Relaxed structures from a DFT study of P on Si's site near the interface of SiO2 on Si(001) (model 3)

They can include metastable forms and reference structures, such as a clean host or a free molecule. Learned potentials proposed many of the starting structures, and made any amorphous part.

A periodic cell (H6O69PSi132, charge -1), relaxed in r2SCAN:
208
Lattice="10.8886 0 0 0 10.8886 0 0.5359 0.1607 30.0152" pbc="T T T"
O 2.708 8.02 0.182
O 8.373 2.749 0.328
Si 4.397 4.07 0.611
Si 1.554 7 0.64
O 5.032 8.974 0.642
Si 1.321 1.3 0.737
Si 7.281 1.587 0.683
Si 9.178 9.069 0.732
Si 7.576 7.29 0.773
Si 9.52 3.777 0.883
Si 2.786 5.343 1.833
Si 5.701 8.142 1.87
Si 2.873 10.891 1.892
Si 5.677 2.729 2.018
Si 8.409 5.49 2.017
Si 0.09 8.199 2.011
Si 8.272 10.819 2.026
Si 0.096 2.605 2.205
Si 4.214 6.769 3.169
Si 4.202 1.363 3.295
Si 1.488 9.603 3.308
Si 1.515 4.062 3.364
Si 6.986 4.139 3.365
Si 9.729 6.807 3.433
Si 6.852 9.547 3.394
Si 9.609 1.246 3.47
Si 2.865 8.16 4.584
Si 5.536 0.043 4.727
Si 2.897 2.728 4.705
Si 8.294 2.724 4.735
Si 5.554 5.481 4.661
Si 8.284 8.18 4.713
Si 0.189 5.435 4.755
Si 0.138 10.836 4.778
Si 4.184 9.515 6.027
Si 1.502 1.367 6.063
Si 6.911 1.391 6.089
Si 4.223 4.122 6.064
Si 9.684 4.069 6.081
Si 1.548 6.836 6.053
Si 6.918 6.819 6.059
Si 9.639 9.514 6.114
Si 0.15 2.715 7.446
Si 5.573 2.764 7.435
Si 8.298 5.443 7.405
Si 2.88 5.48 7.442
Si 0.146 8.158 7.424
Si 5.559 8.191 7.418
Si 2.842 10.88 7.412
Si 8.283 10.911 7.445
Si 4.2 1.382 8.754
Si 9.656 1.372 8.817
Si 1.512 4.094 8.784
Si 6.949 4.104 8.8
Si 4.224 6.839 8.821
Si 9.671 6.794 8.769
Si 1.483 9.534 8.792
Si 6.909 9.559 8.793
Si 5.544 0.057 10.138
Si 2.876 2.738 10.147
Si 11.03 5.436 10.136
Si 8.292 8.164 10.099
Si 8.297 2.746 10.18
Si 5.603 5.47 10.163
Si 2.846 8.202 10.172
Si 11.023 10.889 10.164
Si 1.521 1.371 11.503
Si 6.88 1.411 11.529
Si 4.248 4.101 11.52
Si 9.682 4.105 11.534
Si 1.502 6.786 11.503
Si 6.968 6.831 11.52
Si 9.626 9.507 11.476
Si 4.192 9.609 11.516
Si 11.065 2.726 12.85
Si 10.961 8.103 12.818
Si 5.586 8.242 12.803
Si 8.219 10.858 12.794
Si 2.912 5.466 12.876
Si 8.329 5.472 12.91
Si 2.853 10.946 12.939
Si 5.569 2.791 12.971
Si 9.602 1.329 14.056
Si 1.43 9.455 14.115
Si 1.568 4.075 14.218
Si 4.285 6.91 14.189
Si 6.891 9.545 14.247
Si 6.974 4.179 14.333
Si 9.666 6.811 14.325
Si 4.208 1.432 14.37
Si 10.888 10.771 15.378
Si 8.384 2.694 15.521
Si 2.816 8.194 15.505
Si 11.107 5.41 15.584
Si 5.772 5.784 15.641
Si 8.266 8.217 15.638
Si 3.058 3 15.744
Si 5.587 10.927 15.669
O 1.071 0.9 16.096
Si 10.117 3.663 16.777
Si 7.273 1.175 16.92
Si 4.226 4.656 16.855
Si 1.796 6.584 16.881
Si 4 9.654 16.873
Si 9.408 9.782 16.9
Si 0.836 2.03 17.231
O 2.351 2.629 17.239
Si 6.911 7.16 17.251
O 3.02 5.633 17.422
O 8.354 10.933 17.438
H 3.091 10.584 17.602
O 5.02 4.034 18.136
H 9.713 4.038 18.145
O 6.763 2.026 18.221
O 1.081 7.233 18.195
O 10 9.024 18.234
Si 5.37 8.563 18.372
O 0.343 1.246 18.558
Si 6.318 3.437 18.877
O 7.56 4.489 18.906
O 9.564 6.463 18.942
Si 10.624 7.701 18.945
Si 7.985 6.058 19.127
O 5.983 9.847 19.224
O 4.755 7.55 19.523
Si 10.937 1.256 20.141
O 5.854 3.157 20.383
O 11.052 8.137 20.444
O 9.34 1.196 20.475
O 4.666 0.822 20.74
O 0.684 2.615 20.711
O 7.725 6.362 20.719
Si 5.652 10.432 20.705
O 0.704 10.785 20.751
O 3.273 2.995 21.032
Si 4.558 7.7 21.131
Si 4.735 2.367 21.232
O 7.04 10.927 21.342
O 1.6 4.989 21.439
Si 10.928 9.446 21.387
O 3.036 7.294 21.494
O 4.92 9.235 21.528
Si 8.601 0.27 21.596
Si 1.8 3.369 21.597
O 9.341 9.719 21.603
O 5.52 6.716 21.966
Si 7.018 6.154 22.172
Si 2.342 6.106 22.349
O 6.994 4.593 22.627
O 5.255 2.524 22.758
O 0.757 9.181 22.797
O 8.774 0.98 23.025
O 1.558 2.848 23.103
O 3.498 5.292 23.136
O 7.709 7.016 23.359
O 1.357 6.731 23.458
Si 6.238 3.517 23.59
H 1.99 3.284 23.845
Si 0.657 8.091 23.985
O 10.017 7.747 24.292
O 7.272 2.6 24.421
Si 8.126 1.225 24.48
O 5.356 4.348 24.658
Si 3.96 5.147 24.672
Si 8.559 7.254 24.722
O 7.188 10.833 24.865
O 2.763 4.26 25.326
O 4.161 6.604 25.326
O 1.349 8.675 25.298
O 9.368 1.409 25.493
O 8.656 5.837 25.514
O 7.941 8.42 25.678
O 5.443 8.926 25.82
Si 6.9 9.645 25.942
H 2.891 10.584 25.891
O 0.782 2.701 26.157
Si 4.578 7.695 26.458
Si 2.166 9.449 26.468
Si 10.176 2.225 26.63
Si 2.073 3.56 26.618
O 9.333 3.586 26.916
Si 8.946 5.162 26.965
O 3.22 8.34 27.047
O 3.187 2.586 27.27
O 5.236 4.25 27.384
O 7.035 10.384 27.399
O 5.591 1.57 27.584
O 1.673 4.752 27.622
O 10.193 5.971 27.628
O 5.453 6.896 27.569
O 1.123 9.989 27.575
O 7.6 5.326 27.835
O 10.372 1.194 27.863
Si 4.636 2.842 27.945
Si 6.022 5.478 28.119
P 6.234 0.373 28.527
Si 0.554 5.473 28.543
Si 11.041 10.786 28.595
O 7.466 1.218 29.157
O 9.95 9.727 29.173
O 1.249 6.69 29.316
H 7.789 7.19 29.368
O 4.488 3.061 29.54
O 10.89 4.373 29.568
H 2.365 2.407 29.749
O 5.753 5.347 29.714
O 0.921 0.391 29.918
Si 4.094 9.621 29.982

A periodic cell (H6O69PSi132, charge -1), relaxed in r2SCAN:
208
Lattice="10.8886 0 0 0 10.8886 0 0.5359 0.1607 30.0152" pbc="T T T"
O 2.817 8.149 0.133
O 8.319 2.657 0.202
Si 4.433 4.063 0.537
Si 1.65 7.071 0.601
Si 3.964 9.235 0.615
Si 1.382 1.306 0.714
Si 7.22 1.529 0.703
Si 7.492 7.348 0.746
Si 9.16 9.091 0.731
Si 9.445 3.718 0.787
Si 2.826 5.347 1.79
Si 8.349 5.469 1.937
Si 5.606 8.139 1.931
Si 2.873 10.872 1.945
Si 5.685 2.751 2.012
Si 0.109 8.197 1.964
Si 0.054 2.575 2.15
Si 8.277 10.816 2.059
Si 4.225 6.699 3.228
Si 4.255 1.356 3.297
Si 1.49 4.058 3.291
Si 1.485 9.541 3.333
Si 7.001 4.124 3.369
Si 9.729 6.757 3.35
Si 6.848 9.522 3.386
Si 9.624 1.229 3.482
Si 2.873 8.111 4.611
Si 2.865 2.706 4.657
Si 8.304 2.705 4.737
Si 0.177 5.407 4.716
Si 5.57 5.425 4.695
Si 8.291 8.132 4.668
Si 5.547 10.899 4.742
Si 0.152 10.821 4.786
Si 1.535 6.785 6.048
Si 4.186 9.487 6.039
Si 1.51 1.351 6.065
Si 6.93 1.36 6.091
Si 9.691 4.049 6.076
Si 4.219 4.057 6.052
Si 6.935 6.791 6.057
Si 9.644 9.464 6.086
Si 0.15 2.694 7.445
Si 5.572 2.716 7.436
Si 2.876 5.427 7.427
Si 8.305 5.415 7.407
Si 0.143 8.117 7.417
Si 5.57 8.159 7.417
Si 2.845 10.857 7.415
Si 8.3 10.869 7.432
Si 4.205 1.346 8.765
Si 9.66 1.338 8.811
Si 1.514 4.06 8.791
Si 6.949 4.07 8.793
Si 4.227 6.796 8.804
Si 9.673 6.761 8.774
Si 1.479 9.502 8.782
Si 6.919 9.525 8.79
Si 11.032 5.405 10.142
Si 8.295 8.131 10.103
Si 5.552 10.908 10.14
Si 2.878 2.705 10.152
Si 8.295 2.71 10.175
Si 5.603 5.434 10.158
Si 2.845 8.163 10.158
Si 11.024 10.857 10.161
Si 1.52 1.337 11.504
Si 6.88 1.381 11.534
Si 4.248 4.071 11.521
Si 9.679 4.071 11.532
Si 1.501 6.758 11.506
Si 6.966 6.797 11.519
Si 9.627 9.479 11.477
Si 4.192 9.568 11.509
Si 11.063 2.695 12.849
Si 10.961 8.079 12.822
Si 5.582 8.205 12.804
Si 8.22 10.828 12.799
Si 2.912 5.436 12.878
Si 8.325 5.439 12.909
Si 2.854 10.91 12.936
Si 5.564 2.762 12.976
Si 9.603 1.302 14.06
Si 1.43 9.429 14.124
Si 1.565 4.045 14.218
Si 4.282 6.877 14.198
Si 6.886 9.514 14.244
Si 6.967 4.152 14.337
Si 9.659 6.785 14.322
Si 4.2 1.401 14.373
Si 10.88 10.742 15.388
Si 8.379 2.668 15.52
Si 2.818 8.167 15.513
Si 11.104 5.387 15.577
Si 8.248 8.179 15.639
Si 5.763 5.752 15.655
Si 5.584 10.897 15.666
Si 3.043 2.965 15.757
O 1.046 0.859 16.142
Si 10.106 3.649 16.768
Si 7.266 1.148 16.92
Si 4.218 4.617 16.871
Si 1.792 6.556 16.884
Si 4 9.633 16.881
Si 9.392 9.745 16.893
O 2.328 2.603 17.247
Si 0.807 2.014 17.255
Si 6.894 7.137 17.266
O 3.012 5.599 17.422
O 8.344 10.902 17.43
H 3.082 10.575 17.581
H 9.698 4.037 18.129
O 6.754 1.998 18.216
O 5.01 3.999 18.152
O 1.071 7.204 18.191
O 9.992 8.991 18.219
Si 5.36 8.556 18.399
O 11.162 1.279 18.591
Si 6.315 3.403 18.89
O 7.556 4.459 18.89
O 9.555 6.437 18.934
Si 10.615 7.674 18.945
Si 7.978 6.025 19.129
O 5.973 9.84 19.246
O 4.73 7.545 19.536
Si 10.916 1.265 20.189
O 5.875 3.119 20.398
O 11.042 8.123 20.435
O 9.335 1.217 20.587
O 7.716 6.325 20.712
Si 5.65 10.421 20.737
O 0.694 10.772 20.73
O 4.668 0.811 20.778
O 0.698 2.608 20.75
O 3.287 2.995 21
Si 4.545 7.686 21.152
Si 4.737 2.361 21.258
Si 10.924 9.436 21.378
O 7.039 10.908 21.372
O 1.629 4.969 21.479
O 3.026 7.286 21.52
O 4.915 9.219 21.547
Si 1.832 3.353 21.624
O 9.341 9.703 21.608
Si 8.593 0.25 21.678
O 5.52 6.699 21.96
Si 7.01 6.119 22.172
Si 2.342 6.101 22.395
O 6.975 4.565 22.622
O 5.207 2.554 22.792
O 0.775 9.18 22.776
O 8.735 0.875 23.143
O 1.641 2.806 23.124
O 3.504 5.349 23.219
O 7.724 6.975 23.343
O 1.296 6.717 23.45
Si 6.211 3.526 23.629
H 2.074 3.235 23.873
Si 0.636 8.097 23.967
O 9.984 7.818 24.275
O 7.259 2.6 24.411
Si 8.085 1.228 24.586
O 5.383 4.417 24.688
Si 8.557 7.244 24.71
Si 3.962 5.173 24.763
O 7.198 10.845 25.067
O 2.771 4.234 25.346
O 1.355 8.659 25.272
O 4.107 6.631 25.443
O 8.737 5.845 25.517
O 9.337 1.483 25.564
O 7.877 8.357 25.667
O 5.394 8.965 25.825
H 2.824 10.658 25.792
Si 6.876 9.591 26.032
O 0.725 2.762 26.174
Si 2.127 9.525 26.401
Si 4.519 7.779 26.519
Si 10.138 2.308 26.686
Si 2.006 3.638 26.653
O 9.318 3.669 27.028
Si 8.875 5.229 27.014
O 3.181 8.486 27.09
O 5.565 1.864 27.169
O 4.924 4.524 27.411
O 3.012 2.731 27.486
O 1.499 4.936 27.475
O 1.045 10.064 27.474
O 7.089 10.062 27.58
O 7.454 5.387 27.745
O 5.401 7.084 27.693
Si 4.638 2.903 27.806
O 10.026 6.086 27.811
O 10.329 1.278 27.936
Si 5.895 5.59 28.118
Si 11.379 5.566 28.55
Si 11.05 10.852 28.563
P 6.871 10.206 29.15
O 9.985 9.798 29.203
O 1.296 6.741 29.321
H 7.764 7.213 29.339
O 5.244 10.07 29.3
O 7.112 0.902 29.411
O 4.614 3.066 29.48
O 10.927 4.402 29.58
O 5.771 5.423 29.743
O 1.071 0.407 29.816
H 2.544 2.465 29.862

A periodic cell (H6O69PSi132, charge +1), relaxed in r2SCAN:
208
Lattice="10.8886 0 0 0 10.8886 0 0.5359 0.1607 30.0152" pbc="T T T"
H 2.256 2.557 0.066
O 2.826 8.245 0.087
O 8.299 2.723 0.161
Si 1.653 7.176 0.542
Si 3.96 9.361 0.548
Si 7.237 1.558 0.628
Si 1.479 1.454 0.712
Si 7.506 7.432 0.692
Si 9.217 9.166 0.734
Si 9.419 3.779 0.781
Si 4.471 4.39 0.968
Si 2.866 0.047 1.947
Si 2.735 5.544 1.932
Si 8.322 5.542 1.905
Si 5.611 8.25 1.867
Si 5.64 2.684 1.976
Si 0.109 8.224 1.97
Si 8.278 10.884 2.036
Si 0.041 2.637 2.125
Si 4.222 1.372 3.343
Si 1.456 4.092 3.335
Si 6.955 4.175 3.319
Si 4.266 6.847 3.271
Si 9.713 6.789 3.349
Si 1.479 9.588 3.325
Si 6.849 9.59 3.372
Si 9.627 1.286 3.467
Si 2.856 8.194 4.645
Si 2.855 2.754 4.685
Si 8.281 2.754 4.707
Si 0.148 5.453 4.74
Si 5.563 5.477 4.695
Si 8.285 8.182 4.657
Si 5.552 0.047 4.762
Si 0.138 10.863 4.777
Si 1.49 1.386 6.072
Si 6.927 1.413 6.093
Si 4.209 4.113 6.061
Si 9.657 4.089 6.079
Si 1.523 6.832 6.057
Si 6.937 6.836 6.057
Si 4.184 9.54 6.07
Si 9.634 9.509 6.085
Si 11.013 2.727 7.446
Si 5.565 2.763 7.439
Si 2.861 5.471 7.439
Si 8.291 5.457 7.419
Si 5.562 8.189 7.426
Si 11.018 8.161 7.424
Si 2.83 10.903 7.433
Si 8.292 10.911 7.435
Si 4.199 1.387 8.772
Si 9.65 1.368 8.823
Si 1.496 4.092 8.79
Si 6.94 4.107 8.805
Si 4.219 6.829 8.817
Si 9.667 6.796 8.783
Si 1.469 9.536 8.795
Si 6.913 9.56 8.793
Si 11.021 5.432 10.149
Si 8.284 8.161 10.109
Si 5.542 10.938 10.143
Si 2.862 2.736 10.157
Si 8.284 2.739 10.185
Si 5.59 5.462 10.172
Si 2.836 8.193 10.169
Si 11.012 10.884 10.175
Si 1.513 1.361 11.513
Si 6.87 1.403 11.54
Si 4.237 4.093 11.533
Si 9.672 4.094 11.542
Si 1.495 6.778 11.513
Si 6.959 6.823 11.528
Si 9.616 9.5 11.489
Si 4.187 9.594 11.519
Si 10.949 8.09 12.829
Si 5.576 8.227 12.815
Si 8.204 10.845 12.807
Si 11.053 2.711 12.86
Si 2.9 5.454 12.89
Si 8.316 5.458 12.919
Si 2.845 10.93 12.946
Si 5.554 2.775 12.985
Si 9.59 1.312 14.068
Si 1.422 9.438 14.124
Si 1.558 4.055 14.23
Si 4.279 6.891 14.204
Si 6.963 4.161 14.343
Si 9.655 6.793 14.336
Si 6.88 9.528 14.263
Si 4.196 1.41 14.387
Si 10.875 10.75 15.391
Si 8.37 2.673 15.533
Si 2.805 8.172 15.512
Si 11.092 5.384 15.594
Si 5.761 5.758 15.658
Si 8.253 8.194 15.654
Si 5.571 10.901 15.689
Si 3.039 2.973 15.768
O 1.054 0.89 16.093
Si 10.099 3.641 16.793
Si 7.258 1.155 16.938
Si 4.214 4.628 16.878
Si 1.783 6.56 16.886
Si 3.984 9.623 16.893
Si 9.397 9.758 16.921
Si 0.812 1.999 17.252
O 2.326 2.604 17.256
Si 6.903 7.13 17.272
O 3.009 5.612 17.426
O 8.34 10.911 17.446
H 3.069 10.557 17.608
O 6.75 2.008 18.235
O 5.008 4.015 18.16
H 9.681 4.027 18.152
O 1.064 7.212 18.191
O 9.982 8.996 18.252
Si 5.35 8.521 18.394
O 11.193 1.188 18.558
Si 6.302 3.411 18.907
O 7.543 4.465 18.946
O 9.552 6.432 18.953
Si 10.612 7.669 18.957
Si 7.977 6.03 19.16
O 5.947 9.811 19.243
O 4.758 7.49 19.541
Si 10.914 1.188 20.149
O 5.837 3.117 20.41
O 9.324 1.119 20.511
O 11.051 8.087 20.456
O 0.66 2.553 20.703
Si 5.635 10.371 20.738
O 4.674 0.775 20.808
O 7.732 6.344 20.756
O 0.702 10.729 20.76
O 3.254 2.923 21.058
Si 4.552 7.634 21.149
Si 4.726 2.327 21.269
O 1.581 4.915 21.42
Si 10.94 9.389 21.407
O 7.037 10.819 21.372
O 3.033 7.211 21.506
O 4.895 9.171 21.55
Si 8.59 0.189 21.631
Si 1.772 3.298 21.594
O 9.359 9.655 21.664
O 5.514 6.656 21.999
Si 7.023 6.124 22.205
Si 2.329 6.016 22.335
O 7.025 4.562 22.669
O 5.237 2.528 22.8
O 0.79 9.107 22.809
O 8.717 0.901 23.067
O 1.504 2.787 23.104
O 3.474 5.176 23.127
O 7.689 6.994 23.412
O 1.342 6.628 23.454
Si 6.251 3.494 23.621
H 1.999 3.171 23.832
Si 0.671 8.001 23.974
O 10.028 7.693 24.312
Si 8.105 1.175 24.523
O 7.243 2.546 24.472
Si 3.964 5.091 24.65
O 5.398 4.357 24.709
Si 8.567 7.231 24.753
O 7.214 10.788 25.024
O 4.069 6.57 25.28
O 1.388 8.541 25.303
O 2.857 4.153 25.381
O 9.381 1.417 25.487
O 8.65 5.815 25.564
O 7.997 8.38 25.763
H 2.977 10.463 25.771
O 5.49 8.771 25.853
Si 6.908 9.558 26.04
O 0.821 2.672 26.15
Si 4.565 7.575 26.447
Si 2.224 9.373 26.399
Si 10.204 2.228 26.597
Si 2.114 3.497 26.647
O 9.391 3.59 26.946
Si 8.97 5.152 26.998
O 5.574 1.167 27.116
O 3.267 8.308 27.089
O 3.159 2.477 27.375
O 5.355 6.617 27.518
O 1.206 10.011 27.488
O 5.326 3.892 27.612
O 1.706 4.706 27.638
O 6.924 10.171 27.573
O 10.213 5.985 27.673
O 10.38 1.208 27.844
Si 4.701 2.41 27.84
O 7.612 5.24 27.894
Si 6.021 5.273 28.119
P 6.05 0.364 28.443
Si 0.617 5.495 28.53
Si 11.214 10.883 28.517
O 5.165 10.144 29.157
O 7.293 0.874 29.282
O 5.011 1.69 29.257
O 1.399 6.717 29.258
H 7.728 7.334 29.281
O 10.184 9.871 29.257
O 1.313 0.654 29.613
O 10.938 4.436 29.601
O 5.719 5.279 29.737

A periodic cell (H6O69PSi132, charge +1), relaxed in r2SCAN:
208
Lattice="10.8886 0 0 0 10.8886 0 0.5359 0.1607 30.0152" pbc="T T T"
O 2.858 8.2 0.124
O 8.307 2.668 0.212
Si 4.426 4.082 0.635
Si 1.698 7.093 0.585
Si 1.292 1.277 0.692
Si 9.164 9.075 0.728
Si 3.953 9.301 0.676
Si 7.261 1.548 0.814
Si 9.424 3.755 0.807
Si 7.471 7.362 0.754
Si 2.843 5.398 1.833
Si 0.12 8.188 1.948
Si 5.612 8.193 1.95
Si 2.84 0.045 1.964
Si 8.33 5.498 1.956
Si 0.05 2.611 2.149
Si 5.679 2.753 2.074
Si 8.322 10.81 2.091
Si 4.238 1.368 3.344
Si 1.498 4.077 3.305
Si 4.235 6.749 3.258
Si 1.471 9.553 3.335
Si 7.002 4.152 3.402
Si 9.733 6.773 3.359
Si 6.858 9.556 3.419
Si 9.645 1.261 3.505
Si 2.866 8.143 4.632
Si 2.861 2.733 4.69
Si 0.177 5.421 4.728
Si 5.571 5.458 4.722
Si 8.302 8.15 4.686
Si 5.547 0.027 4.776
Si 8.309 2.725 4.76
Si 0.158 10.837 4.804
Si 1.512 1.365 6.089
Si 6.93 1.384 6.115
Si 4.218 4.086 6.076
Si 9.697 4.066 6.098
Si 1.532 6.804 6.062
Si 6.946 6.812 6.08
Si 4.186 9.503 6.067
Si 9.646 9.485 6.106
Si 2.873 5.449 7.448
Si 8.312 5.431 7.429
Si 0.144 8.135 7.436
Si 5.573 8.172 7.438
Si 2.849 10.874 7.44
Si 0.152 2.706 7.467
Si 5.573 2.741 7.457
Si 8.301 10.887 7.452
Si 4.209 1.364 8.785
Si 9.663 1.351 8.832
Si 1.517 4.073 8.809
Si 6.955 4.087 8.815
Si 4.231 6.81 8.826
Si 9.679 6.776 8.795
Si 1.482 9.515 8.803
Si 6.922 9.54 8.809
Si 8.297 8.143 10.121
Si 2.881 2.719 10.172
Si 8.298 2.723 10.195
Si 5.606 5.447 10.18
Si 11.035 5.415 10.16
Si 2.851 8.177 10.178
Si 5.555 10.922 10.157
Si 11.026 10.868 10.182
Si 1.524 1.347 11.523
Si 6.884 1.39 11.55
Si 4.253 4.08 11.542
Si 1.509 6.765 11.521
Si 6.971 6.808 11.538
Si 9.63 9.487 11.496
Si 4.199 9.58 11.528
Si 9.685 4.08 11.551
Si 10.966 8.08 12.834
Si 5.589 8.216 12.823
Si 8.22 10.835 12.814
Si 11.066 2.701 12.87
Si 2.916 5.443 12.897
Si 8.33 5.447 12.927
Si 5.571 2.766 12.993
Si 2.859 10.918 12.955
Si 9.602 1.305 14.075
Si 1.435 9.429 14.133
Si 1.571 4.049 14.237
Si 4.289 6.885 14.211
Si 9.67 6.787 14.339
Si 6.894 9.521 14.267
Si 4.209 1.405 14.392
Si 6.976 4.153 14.351
Si 10.889 10.745 15.395
Si 8.384 2.669 15.54
Si 2.82 8.168 15.524
Si 11.109 5.386 15.599
Si 5.772 5.753 15.661
Si 8.272 8.193 15.654
Si 5.588 10.899 15.691
Si 3.054 2.968 15.773
O 1.071 0.884 16.097
Si 10.114 3.644 16.792
Si 7.273 1.15 16.944
Si 4.225 4.625 16.881
Si 1.798 6.558 16.9
Si 4.002 9.626 16.896
Si 9.412 9.757 16.923
Si 0.824 2.002 17.244
O 2.34 2.599 17.263
Si 6.917 7.131 17.264
O 3.022 5.607 17.439
O 8.354 10.906 17.455
H 3.091 10.557 17.62
O 6.764 1.999 18.246
O 5.021 4.009 18.162
H 9.708 4.022 18.158
O 1.081 7.208 18.21
O 9.998 8.997 18.258
Si 5.377 8.531 18.39
O 11.188 1.199 18.551
Si 6.319 3.41 18.902
O 7.561 4.462 18.936
O 9.566 6.436 18.966
Si 10.626 7.672 18.964
Si 7.988 6.03 19.142
O 5.983 9.816 19.246
O 4.778 7.508 19.543
Si 10.921 1.216 20.139
O 5.854 3.132 20.412
O 9.335 1.158 20.526
O 11.056 8.104 20.466
O 0.676 2.582 20.682
O 7.721 6.345 20.736
Si 5.653 10.392 20.728
O 4.681 0.79 20.781
O 0.708 10.756 20.751
O 3.267 2.95 21.06
Si 4.562 7.663 21.145
Si 4.735 2.338 21.254
O 1.591 4.952 21.392
Si 10.95 9.419 21.4
O 7.044 10.858 21.383
O 3.035 7.26 21.495
Si 8.6 0.22 21.634
Si 1.781 3.334 21.575
O 4.915 9.198 21.551
O 9.369 9.687 21.668
O 5.515 6.684 22.007
Si 7.019 6.131 22.183
Si 2.321 6.062 22.31
O 7.013 4.574 22.661
O 5.249 2.515 22.79
O 0.807 9.159 22.804
O 8.729 0.92 23.083
O 1.496 2.839 23.088
O 3.467 5.237 23.113
O 1.324 6.668 23.427
O 7.715 6.997 23.379
Si 6.232 3.51 23.608
H 1.972 3.249 23.816
Si 0.683 8.048 23.963
O 10.033 7.773 24.307
Si 8.109 1.222 24.524
O 7.24 2.584 24.478
Si 3.936 5.125 24.637
O 5.354 4.365 24.674
Si 8.593 7.232 24.713
O 7.173 10.849 25.027
O 2.775 4.223 25.337
O 4.074 6.587 25.308
O 1.41 8.57 25.294
O 9.355 1.419 25.535
O 8.72 5.824 25.521
O 7.96 8.383 25.708
O 5.44 8.847 25.833
Si 6.886 9.557 25.943
H 2.885 10.54 25.899
O 0.821 2.647 26.181
Si 4.551 7.617 26.455
Si 2.17 9.387 26.456
Si 10.203 2.219 26.644
Si 2.099 3.526 26.62
O 9.407 3.601 26.963
Si 9.032 5.183 26.973
O 3.258 8.341 27.109
O 3.228 2.556 27.28
O 5.448 4.043 27.429
O 5.428 6.75 27.522
O 6.925 10.212 27.515
O 10.286 6.007 27.62
O 1.108 9.93 27.555
O 1.722 4.689 27.666
O 5.427 1.331 27.779
O 10.373 1.177 27.885
O 7.691 5.359 27.862
Si 4.629 2.785 28.021
Si 6.104 5.391 28.104
P 6.172 0.2 28.529
Si 0.631 5.494 28.547
Si 11.038 10.745 28.57
O 9.909 9.735 29.165
O 1.422 6.703 29.273
H 7.695 7.311 29.336
O 5.162 10.213 29.278
O 7.186 0.855 29.462
O 4.468 3.047 29.599
O 10.881 4.446 29.588
H 2.347 2.361 29.69
O 5.803 5.302 29.699
O 0.974 0.302 29.883
